Computed values

polar orthorhombic (Pca21) ZrO2 with In on 6.25% of the cation sites and Ta on 6.25% of the cation sites, stress-free, one quasi-random Zr28In2Ta2O64 cell | PBEsol (remark: not checked against measurements) | unit-cell edge length a 5.257 Å | b lattice parameter 5.044 Å | cell parameter c 5.070 Å
ZrO2 (polar orthorhombic, Pca2_1) co-doped with Gd on 6.25% and Ge on 3.12% of cation sites, with charge-compensating vacancies on 1.56% of the O sublattice, stress-free, one quasi-random Zr29Gd2GeO63 cell | r2SCAN (remark: not checked against measurements) | unit-cell edge length a 5.291 Å | b lattice parameter 5.097 Å | cell parameter c 5.126 Å
rutile TiO2, (100) film at +1% biaxial strain, space group Pnnm, the ideal rutile cell's axes | LDA (remark: not checked against measurements) | unit-cell edge length a 4.491 Å | b-axis lattice constant 4.597 Å | unit-cell edge length c 2.948 Å | V/f.u. 30.44 Å3
polar orthorhombic (Pca21) HfO2 with Al on 12.5% of the cation sites and compensating vacancies on 3.12% of the O sites, (001) film at 0% biaxial strain, one quasi-random Hf28Al4O62 cell | r2SCAN+rVV10 (remark: not checked against measurements; a more distorted form of the stress-free polar phase is lower) | unit-cell edge length a 5.248 Å | b lattice parameter 4.973 Å | cell parameter c 5.027 Å
LuCoGe2 (space group Cmcm), axes a < c < b | r2SCAN | lattice parameter along the a axis 4.034 Å | b lattice parameter 16.510 Å | cell parameter along the c axis 4.057 Å
perovskite cell of 8 BaTiO3 units with 4 of its titanium atoms replaced by hafnium, one quasi-random cell, stress-free, space group Cc, pseudocubic axes a ≤ b ≤ c | r2SCAN+rVV10 (remark: not checked against measurements) | unit-cell edge length a 4.088 Å | b-axis lattice constant 4.091 Å | unit-cell edge length c 4.091 Å | V/f.u. 68.40 Å3 | average cation–anion–cation bond angle between linked octahedra 175.8 deg | max. cell-angle deviation from 90° 0.1 deg
perovskite cell of 8 SrTiO3 units with 4 of its titanium atoms replaced by zirconium, one quasi-random cell, stress-free, space group Cc, pseudocubic axes a ≤ b ≤ c | PBEsol (remark: not checked against measurements) | unit-cell edge length a 3.981 Å | b-axis lattice constant 4.009 Å | unit-cell edge length c 4.009 Å | V/f.u. 63.97 Å3 | average cation–anion–cation bond angle between linked octahedra 161.8 deg | max. cell-angle deviation from 90° 0.1 deg
polar orthorhombic (Pca21) Hf0.5Zr0.5O2 with Ba on 3.12% of the cation sites and compensating vacancies on 1.56% of the O sites, (001) film at +1% biaxial strain, one quasi-random Zr16Hf15BaO63 cell | PBEsol (remark: not checked against measurements) | unit-cell edge length a 5.315 Å | b lattice parameter 5.088 Å | cell parameter c 5.052 Å
periodic (001) heterostructure of rutile-structured TiO2 and SnO2, 7 and 1 cation planes in turn, stress-free, space group Pmna, the ideal rutile cell's axes a ≤ b | PBEsol (remark: not checked against measurements) | unit-cell edge length a 4.621 Å | b-axis lattice constant 4.621 Å | unit-cell edge length c 2.976 Å | V/f.u. 31.77 Å3 | max. cell-angle deviation from 90° 0.3 deg
HfO2 (polar orthorhombic, Pca2_1) co-doped with Al on 6.25% and Sc on 6.25% of cation sites, with charge-compensating vacancies on 3.12% of the O sublattice, stress-free, one quasi-random Hf28Al2Sc2O62 cell | r2SCAN (remark: not checked against measurements) | unit-cell edge length a 5.208 Å | b lattice parameter 5.031 Å | cell parameter c 5.054 Å
ScPtSi (space group Pnma, #62), axes b < a < c | r2SCAN | lattice parameter along the a axis 6.607 Å | b lattice parameter 4.138 Å | cell parameter along the c axis 7.273 Å
layered hexagonal (held flat) GaN with Lu on 33.3% of the cation sites, stress-free, one quasi-random Ga32Lu16N48 cell | LDA (remark: not checked against measurements) | unit-cell edge length a 3.480 Å | cell parameter c 4.620 Å
periodic (101) heterostructure of rutile-structured TiO2 and SnO2, 2 and 1 cation planes in turn, stress-free, space group P21/c, the ideal rutile cell's axes | r2SCAN+rVV10 (remark: not checked against measurements; the rutile cell can't hold a distortion that may lower it) | unit-cell edge length a 4.645 Å | b-axis lattice constant 4.654 Å | unit-cell edge length c 3.048 Å | V/f.u. 32.95 Å3 | max. cell-angle deviation from 90° 0.1 deg
wurtzite Al0.83Sc0.17N with 12.5% In on the cation sublattice, stress-free, one quasi-random Al34Sc8In6N48 cell | PBEsol (remark: not checked against measurements) | unit-cell edge length a 3.233 Å | cell parameter c 5.108 Å
polar orthorhombic (Pca21) ZrO2 with Sc on 9.38% of the cation sites and V on 9.38% of the cation sites, stress-free, one quasi-random Zr26Sc3V3O64 cell | r2SCAN+rVV10 (remark: not checked against measurements) | unit-cell edge length a 5.290 Å | b lattice parameter 5.023 Å | cell parameter c 5.069 Å
polar Pca2₁ phase of HfO2 with 3.12 cat.% V and N on 1.56% of anion sites, stress-free, one quasi-random Hf31VO63N cell | HSE06 (remark: not checked against measurements) | unit-cell edge length a 5.255 Å | b lattice parameter 5.025 Å | cell parameter c 5.058 Å